Calculated properties

## Tb$_5$Fe$_{12}$Sb$_7$ in P4/mmm, #123
r²SCAN results
volumetric mass density: 7.83 g/cc
energy relative to competing phases: 67 meV/atom
Fermi-level density of states: 0.39 per eV per atom

## SrLaOs$_2$Ir$_2$Si$_4$ in P4mm, #99
r²SCAN results
volumetric mass density: 10.32 g/cc
energy relative to competing phases: 98 meV/atom
cohesion energy: 6.24 eV atom⁻¹
Fermi-level density of states: 0.55 per eV per atom

## Cr4SiB4 in Immm
r²SCAN results
volumetric mass density: 6.02 g/cc
energy relative to competing phases: 18 meV/atom
cohesion energy: 5.19 eV atom⁻¹
Fermi-level density of states: 0.34 per eV per atom

## Ca$_4$MgHgAs$_4$ in P2$_1$, #4
r²SCAN results
volumetric mass density: 4.48 g/cc
energy relative to competing phases: 8 meV/atom
cohesion energy: 3.34 eV atom⁻¹